| compound | symmetry | system | theory | remark | result |
|---|---|---|---|---|---|
| O3 Sn1 Ta1 | No. 5 | carbon on the oxygen site, Wyckoff 4c, x = 0.14, y = 0.03, z = 0.33, in the chemical potential limit that most favors the defect | r2SCAN with HSE06 band edges | - | defect formation energy E^f for a mid-gap Fermi level 3.75 eV |
| Pb1 Te2(111) | No. 205 | half a plane of Pb termination above Te, from the bulk band edges | hybrid DFT (HSE06) | - | ionization potential 3.65 eV |
| Cu2 Mg1 S1 Si1 Te3 | No. 8 | cobalt on the magnesium site | r2SCAN+rVV10 with HSE06 band edges | - | number of unpaired electrons (q = 0) 3; number of unpaired electrons (q = -1) 2 |
| zinc selenide (ZnSe) | - | diffusion of interstitial gold, charge state +1 | hybrid DFT (HSE06) | - | barrier to long-range migration in three dimensions 0.26 eV |
| Cu2Cd0.083Mg0.917SiSe4 | Pmn21 | random alloy | DFT (r2SCAN) | - | formation enthalpy -0.63 eV per atom |
| C6 Cr23 | No. 225 | neutral chromium monovacancy, 4a position, fractional coordinates 0, 0, 0, chromium-rich environment | DFT (r2SCAN) | - | formation energy of the unrelaxed defect 0.24 eV; ΔM$_{net}$ -1.7 Bohr magnetons |
| SrNH | Pnma | interstitial H, in the growth that favours it most | r2SCAN with HSE06 band edges | further charges may be stable | formation energy (charge +1, Fermi level at VBM) -0.96 eV; formation energy (charge -1, Fermi level at VBM) 3.48 eV |
| gallium nitride (GaN) | - | complex formed by aluminum on the gallium site and germanium on the gallium site | hybrid DFT (HSE06) | shallow levels aren't counted | charge state with the lowest formation energy at every E$_{F}$ in the gap 1 e |
| MnSe2O5 | C2/c | (001) surface, ending in Se over O, from the bulk band edges | hybrid DFT (HSE06) | - | ionization potential 6.35 eV |
| In2 Se6 Zn3 | No. 146 | dysprosium on the indium site, 3a site at x = 0, y = 0, z = 0.16, growth conditions giving the lowest defect formation energy | r2SCAN+rVV10 with HSE06 band edges | - | formation energy (charge 0, Fermi level at VBM) 1.17 eV |
| As4 Mg2 Si1 Sn1(110) | No. 82 | As termination above MgSn, from the bulk band edges | r2SCAN+rVV10 | - | electron affinity 3.78 eV |
| SrMg2Ag | Cmcm | (010) surface, ending in Sr over 2 Mg | DFT (r2SCAN) | - | out-of-plane displacement of outer strontium atoms (positive away from the slab centre) -0.07 Å |
| zinc-blende InP | F-43m | Hf on In's site | r2SCAN+rVV10 with HSE06 band edges | - | (+/0) CTL above the VBM 1.41 eV; (+/0) CTL below the CBM 0.01 eV |
| In2 N1 Y6(110) | No. 225 | half a plane of Y termination above half a plane of Y and Y$_{2}$In$_{2}$N | DFT (r2SCAN) | - | out-of-plane displacement of outer yttrium atoms (positive away from the slab centre) -0.31 Å |
| Co1 O14 S2 Te2 Y2(001) | No. 2 | Y termination above O | r2SCAN+U | - | bulk CBM minus lowest unoccupied surface-state energy 0.35 eV; tensile surface stress τ averaged over in-plane directions 0.8 N/m |
| CoAsS | Pmn21 | P on S's site, in the growth that favours it most | r2SCAN with HSE06 band edges | - | defect formation energy E^f for a mid-gap Fermi level 0.06 eV |
| Pt1 S6 V2 | No. 12 | - | r2SCAN+rVV10 | - | average volume per atom 17.6 Å^3/atom |
| Ag1 F6 Ga1 Mg1 | No. 163 | fluorine monovacancy | hybrid DFT (HSE06) | - | (+/−) CTL above the VBM 3.04 eV; (+/−) CTL below the CBM 1.52 eV |
| Ta4FeP | P4/mcc | (110) surface, ending in half a plane of Ta over Ta, FeP, Ta, 2 Ta and Ta | DFT (r2SCAN) | - | local magnetic moment of the topmost Fe atoms 0.44 Bohr magnetons |
| perovskite strontium molybdate(IV) | No. 221 | - | DFT (r2SCAN) | - | magnetic moment 0.00 Bohr magnetons per atom |
| Ge1 O6 Se2 | No. 14 | fluorine on the oxygen site, Wyckoff 4e, x = 0.29, y = 0.71, z = 0.59 | DD-RSH-CAM | - | (+/0) CTL above the VBM 3.69 eV; (+/0) CTL below the CBM 4.11 eV; (0/−) CTL above the VBM 5.46 eV; (0/−) CTL below the CBM 2.34 eV |
| wurtzite zinc sulphide | - | sulfur on the zinc site | DD-RSH-CAM | - | zero-phonon transition energy for hole capture by the q = -1 defect 2.46 eV; lattice reorganization energy λ (h⁺ capture, initial q = -1) 1.01 eV; average phonon energy for hole capture in charge state -1 24 meV; lower limit of the Huang-Rhys parameter for hole capture at q = -1 41.4; crossing-point barrier for nonradiative multiphonon hole capture by the center in charge state -1 0.51 eV; emission maximum assuming radiative hole capture by a center of charge -1 1.44 eV |
| corundum-type Mg4Ta2O9 | P-3c1 | Mg migration by the interstitial mechanism, charge: 2, path: the easiest | r2SCAN on a learned potential's paths | - | diffusion barrier 2.14 eV |
| Ruddlesden–Popper NaNdTiO$_{4}$ | No. 129 | magnesium on the neodymium site | r2SCAN with HSE06 band edges | further charges may be stable; The perfect crystal gains by a distortion that a defect or a carrier set off in another calculation, so it is probably unstable at 0 K, and these numbers are for the undistorted form | number of unpaired electrons outside 4f shells in charge state 0 1; number of unpaired electrons outside 4f shells in charge state -1 0.00 |